When the InP0.6875Sb0.3125/Al0.5Ga0.5Sb heterojunction, (001) orientation, at the in-plane lattice constant of GaSb is calculated with HSE06+SOC, the conduction band offset ΔEc (positive if lower in the first layer) is 0.850 eV and the theoretical Eg(first layer) is 0.573 eV.
We ran r2SCAN+rVV10 on the Mössbauer hyperfine parameters of 197Au in AuCdCsTe2 in #67 and found that its Au Mössbauer ΔEQ is -4.96 mm/s, its zz component of the Au electric-field-gradient tensor in its principal axis system is -45.9 ×10²¹ V/m² and its asymmetry parameter of the electric field gradient at Au is 0.35.
When C_O in MgTe2O5 in #60 (4c position, (x, y, z) = (0, 0.44, 0.25)) is calculated with r2SCAN with HSE06 band edges (remark: further charges may be stable), the ε(4+/2+) − Ev is 0.36 eV.
We ran DFT (r2SCAN) on Ca2CoIrO6 in P21/c and found that its antiferromagnetic ordering temperature is 95 K, its molecular-field ordering temperature is 176 K and its TCW is -25 K.
We ran DFT (r2SCAN) on Mo6Fe4Ca3O24 in #2 and found that its Curie point is 103 K, its molecular-field ordering temperature is 248 K, its TCW is 7.8 K, its magnon band width is 209 meV, its magnon stiffness is 67 meV Å² and its exchange stiffness A is 0.69 pJ/m.
When NdCuW2O8 in P-1 is calculated with GW (G0W0 from r2SCAN) (remark: 4f levels left out), the theoretical energy gap is 2.7 eV.
We ran HSE06+SOC on holes in Ba2Ca2Bi2Se in I4/mmm and found that its Seebeck coefficient S at room temperature and doping concentration 1e+21 cm⁻³ is 9 uV/K.
We ran r2SCAN+rVV10 on HgAgRb2Cl6 in #14 and found that its zz component of the Ag electric-field-gradient tensor in its principal axis system is -2.24 ×10²¹ V/m² and its asymmetry parameter of the electric field gradient at Ag is 0.11.
When Au2Cu4Ni3 in #12 is calculated with DFT (r2SCAN), the zz component of the Au electric-field-gradient tensor in its principal axis system is -3.20 ×10²¹ V/m², the asymmetry parameter of the electric field gradient at Au is 0.75, the unsigned quadrupole coupling constant (QCC) of Au is 42.3 MHz and the highest-frequency Au NQR line is 23.1 MHz.
When the Mössbauer hyperfine parameters of 193Ir in IrTaTe4 in #8 is calculated with r2SCAN+rVV10, the Ir Mössbauer ΔEQ is 2.10 mm/s, the zz component of the Ir electric-field-gradient tensor in its principal axis system is 13.4 ×10²¹ V/m² and the asymmetry parameter of the electric field gradient at Ir is 0.27.
When AmK2O3 in #12 is calculated with DFT (r2SCAN), the ΔEf is -2.3 eV atom⁻¹.
When α-Mg3Sb2(0001) on top of cubic Si(111) is calculated with r2SCAN+rVV10, the work of separation (WoS) is 1.45 J/m2 and the dipole potential step across the interface is -1.57 eV.
We ran r2SCAN+rVV10 and r2SCAN on orthorhombic CsCaI3 in Pnma and found that its polaron-renormalized electron effective mass is 2.5 mₑ.
We ran r2SCAN+rVV10 on PdS2O8 in #12 (evaluated at temperature T = 300 K) and found that its median speed of the phonons responsible for heat conduction along the hardest heat-flow direction is 1.1 km/s and its median lifetime of heat-carrying phonons along the direction of lowest thermal conductivity is 6.1 ps.
When AuIr2Sc4 in #166 is calculated with DFT (r2SCAN), the unsigned quadrupole coupling constant (QCC) of Au is 18.0 MHz and the highest-frequency Au NQR line is 9.01 MHz.
When FeCoY2O6 in #12 is calculated with r2SCAN+U, the net magnetic moment μ is 0.5 μ_B/atom.